DFT results

At the HSE level, a threefold-coordinated Si with two O and one Si neighbours and an unpaired dangling bond, near the SiO2/Si(110) interface (1.4 Å into the amorphous SiO2 from interface 1, total charge 0, reaction: among the atoms of Si• + H2S, a step that breaks S-H and forms Si-H) (remark: one path at one site in one model; a more direct path may be much lower; not checked against measurements) shows an energy of the transition state relative to the neutral dangling bond alone and H2S in the gas of 1.01 eV.